Computed values

| compound | symmetry | case | functional | remark | isotropic HFCC of ²⁹Si [MHz] | anisotropic ²⁹Si hyperfine constant b (A∥ = a + 2b) [MHz] |
|---|---|---|---|---|---|---|
| 3C-SiC | F-43m | B on C's site next to B on Si's site, 3C polytype, charge -1, spin 1/2, about C3v symmetry, nucleus: Si with 4 C at 1.88 to 1.89 Å, 4.79 Å from the atom with the most spin, mean of 3 alike | DD-PBE0 on HSE06 geometries | the isotropic part lacks core polarization | -1.26 | -0.58 |
| elemental silicon-I | - | pair made of Bi at a substitutional site and Te at a substitutional site, charge 0, spin 1/2, about C3v symmetry, nucleus: Si with 4 Si at 2.35 to 2.36 Å, 3.87 Å from the atom with the most spin, mean of 3 alike | PBEsol on HSE06 geometries | probably depends on the cell's size; the isotropic part lacks core polarization | -4.74 | -0.67 |